{"compound": "CdZnTe2", "space_group": "P4/mmm", "method": "PBEsol", "theoretical band-gap energy [eV]": 0.00}
{"compound": "CsLiMoO4", "space_group": "F-43m", "method": "LDA+U", "atomic volume [A^3/atom]": 20.1}